DFT results

RPBE against the same mixture predicts that triclinic CuMo3Te4 in No. 2 (compare: mixture) has an energy in RPBE above the mixture of its competing phases of 69 meV per atom.
r2SCAN, of the electrons alone, at long wavelengths gives tetragonal CsAlGeSe4 in No. 82 a birefringence of 0.245 and a refractive index of 2.101.
r2SCAN+rVV10 predicts that Mg(SCN)2 in C2/m has a density of 1.91 g/cm³, an energy above competing phases of 197 meV/atom and a cohesive energy of 5.02 eV/atom.
r²SCAN predicts that tetragonal AgHg2SbI2 in No. 122 has a volume of 37.3 Å³ per atom.
r2SCAN+rVV10 gives trigonal RbAu3S2 in No. 164 a hole mass in the heaviest direction of 1.17 mₑ, a holes' distance to the next band at their edge of 0.00 eV, an electrons' least distance to the next band, among the states near their edge of 0.93 eV and a holes' least distance to the next band, among the states near their edge of 0.00 eV.
r²SCAN gives rhombohedral InGeTe3 in No. 148 a mean electron effective mass of 0.34 electron masses.
HSE06 gives trigonal Li3Cd2InS4 in No. 164 a calculated least direct gap of 2.06 eV, a density of 3.85 g/cm³ and an energy above competing phases of 130 meV/atom.
r²SCAN predicts that orthorhombic KAlF4 in No. 62 (remark: without LO-TO splitting) has a highest zone-center phonon frequency of 707 cm⁻¹.